Calculated properties

Formula & Symmetry & System & Theory & Remark & Result \\
\hline
LuCu2 & Imma & single-crystalline, (110) top surface, I ∥ [1-11], specularity parameter p = 0 at all surfaces & r²SCAN + a Boltzmann size-effect model & not checked against measurements; its bulk resistivity comes from a calculation that missed its lab check & electrical resistivity as a 5 nm thin film at 295 K 42.3 uOhm cm; electrical resistivity as a 10 nm thin film at 295 K 31.9 uOhm cm; electrical resistivity as a 20 nm thin film at 295 K 26.7 uOhm cm \\
Pd3Be & Cmcm & - & LAK & not checked against measurements & ballistic conductance per unit area across the (111) plane 0.678 ×10¹⁵ S/m²; mean ballistic G/A, averaged over all planes 0.630 ×10¹⁵ S/m² \\
amorphous oxide with a metal composition of In:Ga:Zn = 1:3:2 & - & Zn atom (bonded to 4 O; 3.82 Å from the defect) at an O vacancy (charge 0; the missing O was bonded to 2 Ga and 2 Zn; nearest metals Zn at 1.5 Å, Ga at 1.5 Å, Zn at 2.3 Å, Ga at 2.3 Å and Ga at 3.5 Å) & r2SCAN meta-GGA & such values missed their lab check; a learned potential made the glass & ⁶⁷Zn quadrupolar coupling constant C_Q 38.3 MHz; quadrupolar asymmetry parameter η_Q 0.57 \\
Si dangling bond (backed by two Si and one Ge) with added F near the interface of HfO2/SiO2 on Si0.5Ge0.5(001) strained to Si & - & lower Si0.5Ge0.5 (001) face against SiO2, interface 4, 0.6 Å into Si0.5Ge0.5 & HSE06 hybrid DFT & one site in one model; the site was built around H, so may be tight; a lower structure may be missing; not checked against measurements & passivation reaction energy relative to F2 molecules, with the Fermi level at Si0.5Ge0.5 midgap (negative if exothermic) -4.49 eV; reaction energy for defect + HF → passivated defect + 1/2 H2 (negative if exothermic), Fermi level at midgap of Si0.5Ge0.5 -1.58 eV \\
hydroxylated bixbyite In2O3(111), with 3.4 bridging OH per nm² & - & reaction O-H* + (O)2InMe* → (O)3In* + CH4 (later ligand exchange; following O-H* + InMe3 → O-InMe2* + CH4 and then O-H* + O-InMe2* → (O)2InMe* + CH4; the grafted In is bonded to three O of the surface), 1.78 nm² cell & r²SCAN+rVV10 & charge probably enters the slab's conduction band, so it's sensitive to the k-mesh and method; the saddle covers only a later part of the step & zero-point energy correction to the activation energy -0.13 eV \\
a-InZnO (In:Zn = 5:1) & - & Zn atom (bonded to 4 O; 3.57 Å from the defect) at an O vacancy holding two H (charge +2; as one H on metal and a hydroxyl; the missing O was bonded to 3 In; nearest metals In at 1.9 Å, In at 2.2 Å, In at 2.7 Å, In at 3.1 Å and In at 3.3 Å) & HSE06 on r²SCAN geometries & such values missed their lab check; a learned potential made the glass & ⁶⁷Zn quadrupolar coupling constant C_Q 21.6 MHz \\
polar orthorhombic (Pca21) ZrO2 & - & clamped to the polar phase's (101) plane at +2% biaxial strain, in its own lowest orientation & HSE06 on r²SCAN+rVV10 geometries & not checked against measurements & E_HOMO − E_HOMO(polar Pca2_1 film), anion-aligned 0.00 eV; ΔE_C relative to the polar Pca21 film (aligned at the anions) 0.00 eV \\
α-cristobalite SiO2(101) with 4.9 single silanols per nm² & - & reaction O-AlMe2* + tBuOH → O-AlMe(OtBu)* + CH4 (co-reactant's ligand exchange; following O-H* + AlMe3 → O-AlMe2* + CH4; the grafted Al is bonded to one O and one OH of the surface), 1.63 nm² cell & r²SCAN+rVV10 & - & lower bound on the magnitude of the TS imaginary frequency 1171 cm-1 \\
H-decorated C_Si near the (001) Si–HfO2 interface & - & 3.2 Å into the silicon from its upper (001) interface with HfO2 (interface 1) & HISS & one site in one model; a metastable level in HSE06; the same calculation in HSE06 missed its lab check & E(0/-1) − E_V, with E_V of Si 0.97 eV \\
earliest transition state on the aqueous HO2⁻ oxidation path of the Si-Ge bond of the SiGe cluster SiH2(GeH3)-GeH3 & - & 2 further explicit waters, etchant at 1 mol/L, multistep oxidation; at this point: Si-O forms & ωB97M-V/SMD//B3LYP-D4 & - & WBI(Si–Ge_leaving) 0.98; IAO partial charge of the central Si 0.37 e; charge of the departing Ge atom in the intrinsic atomic orbital basis 0.21 e; WBI of the forming Si–O bond 0.16 \\
PtAl2 (platinum dialuminide) & Fm-3m & suspended (110)-oriented film, 2.92 nm in thickness,, number of atomic layers: 14, T: 300 K, transport axis: [001] & RPBE on rescaled r²SCAN geometries & not checked against measurements & ballistic conductance per width G/W at -0.2 eV relative to the Fermi level 27.3 G₀/nm; ballistic conductance per width G/W at -0.1 eV relative to the Fermi level 27.6 G₀/nm; ballistic conductance per width G/W at +0.1 eV relative to the Fermi level 25.5 G₀/nm; ballistic conductance per width G/W at +0.2 eV relative to the Fermi level 27.3 G₀/nm \\
a-GaZnO (Ga:Zn = 1:2) & - & O atom (bonded to 4 Zn; to 1 Ga and 2 Zn without the defect; 3.64 Å from the defect) at interstitial H (charge -1; as a hydroxyl; nearest metals Ga at 2.4 Å, Ga at 2.5 Å, Zn at 2.8 Å, Ga at 2.8 Å and Zn at 3.3 Å) & r2SCAN meta-GGA & not checked against measurements; a learned potential made the glass; it may ionize in a larger cell; metals trap two of the electrons, and in HSE06 such forms are almost never as stable as charge +1; includes a lasting rearrangement of the glass; without the cell's charged background, about 0.2 eV higher per unit of positive charge; with the core hole its sign may differ & initial-state O 1s core-level binding energy shift relative to the O average in the defect-free film -0.44 eV; initial-state O 1s core-level binding energy shift relative to the same atom in the defect-free structure 0.42 eV \\
α-Al2O3 & R-3c & F on O's site next to N on O's site, charge +1, spin 1/2, about C1 symmetry, nucleus: O with 4 Al at 1.85 to 2.02 Å, 2.64 Å from the atom with the most spin & r²SCAN on HSE06 geometries & - & C_Q(¹⁷O) 2.37 MHz; net spin within the atom's Voronoi cell 0.042 electrons \\
zinc blende AlN co-doped with 16.7% Sr and 16.7% Si on the cation sites & - & zero external stress, random alloy modelled by one Al32Sr8Si8N48 SQS & r2SCAN meta-GGA & not checked against measurements & lattice parameter a 4.524 Å \\
interstitial H in amorphous In-Hf-Zn oxide (In:Hf:Zn = 3:1:2) & - & mean over sites & HISS & a learned potential made the glass; not checked against measurements & E_a,min (single proton hop to another O, q = +1) 0.73 eV \\
the gas-phase abstraction Cu(P(CH3)3)Cp + O → Cu(P(CH2)(CH3)2)Cp + OH & - & - & PBE0-D3(BJ)//ωB97X-D3(BJ) & the same calculation in ωB97M-V missed its lab check on transition metals' reaction enthalpies & H(products) − H(reactants) at 298 K -18.1 kJ mol⁻¹ \\
anatase TiO2(001) hydroxylated to 4.7 terminal OH groups/nm² & - & surface Ti atom (bonded to 6 O; 1.5 Å below the adsorbate-free surface's top heavy atom) beside intact adsorbed SiCl4, adsorbate coverage of 0.78 per nm² & r²SCAN on r²SCAN+rVV10 geometries & the real surface's full reconstruction is left out; less sure, as electrons probably drifted into a level that the hole pulls down & Bader atomic charge q(Ti) in the core-hole final state, hole charge counted 2.14 e \\
the reactant complex of the gas-phase protolysis Ga(CH3)3 + PH3 → Ga(CH3)2(PH2) + CH4 & - & singlet & ωB97X-D3(BJ) & - & Ga-C internuclear distance for the bond broken in going from reactants to products 1.99 Å; Ga-C Mayer bond order (bond broken by the reaction) 1.02; H-P internuclear distance for the bond broken in going from reactants to products 1.41 Å; H-P Mayer bond order (bond broken by the reaction) 0.97; separation of the gallium and phosphorus atoms between which the reaction forms a bond 2.59 Å; Ga-P Mayer bond order (bond formed by the reaction) 0.33 \\
single gold adatom on copper (100) subjected to 1.5% in-plane biaxial compression & - & - & r²SCAN+rVV10 & this method missed its lab check on metal adatoms & adsorption energy referenced to the isolated gas-phase atom (negative if bound) -3.789 eV \\
bare W(110) & - & band of the C-O stretch of O bonded to C and W (one mode per cell) at the reacting site after the step Mo(CO)6 → Mo(CO)5* + CO*, 1.1 nm² cell & rev-vdW-DF2 & such values missed their lab check in r2SCAN+rVV10; the product may have lower forms & harmonic normal-mode frequency 1173 cm-1 \\
otherwise clean GaN(10-10), strained by +1.5% in its plane & - & reaction H* + H* → H2(g) (recombinative desorption) at two bonded surface atoms (Ga-H and N-H), 1.35 nm² cell & transition-state theory on ωB97M-V//r²SCAN+rVV10 & r2SCAN+rVV10 missed its lab check on barriers & log10 of k in 1/s for the activated step at a temperature of 700 °C 0.4; log10 of k in 1/s for the activated step at a temperature of 900 °C 2.6; log10 of k in 1/s for the activated step at a temperature of 1100 °C 4.2 \\
silylation channel of the gas-phase RuCl4 + SiH2Cl2 reaction leading to Ru(SiHCl2)Cl3 + HCl & - & - & ωB97M-V on a saddle from the learned potential OrbMol-v2 & not checked against measurements; DFT didn't confirm this saddle; a ground state's spin is unsure & E(TS) − E(separated reactants), triplet path 26.1 kJ mol⁻¹ \\
amorphous Ga-Zn oxide (Ga:Zn = 1:1) & - & O atom (neighbours Ga at 1.90 Å (which has 4 O), Zn at 1.99 Å (4 O), Zn at 2.15 Å (5 O), Zn at 2.21 Å (4 O); 2.55 Å from the defect) at an O vacancy (charge 0; the missing O was bonded to 2 Ga and 1 Zn; nearest metals Zn at 1.5 Å, Ga at 1.6 Å, Ga at 2.5 Å, Zn at 3.0 Å and Ga at 3.3 Å) & r²SCAN with a full core hole & such values missed their lab check; a learned potential made the glass & oxygen K-edge absorption threshold shift ΔE relative to the same atom in the absence of the defect -0.16 eV; change in oxygen K-edge X-ray absorption centroid energy from that of the same atom without the defect -0.48 eV \\
non-crystalline As2Se3 & - & reaction As-As + HCl → As-Cl + H-As of one molecule with one As-As bond, single bond picked as typical, 2.48 Å, attacked As with Se/As neighbour counts 2/1, leaving As with Se/As counts 2/1, angles 97° and 102° to the bond & transition-state theory on r²SCAN+rVV10 & not checked against measurements; a learned potential made the glass; the attacked bond doesn't fully break; no tunnelling or back reaction & lg A at 900 °C (prefactor A in s⁻¹, incl. ZPVE contribution) 13.6 \\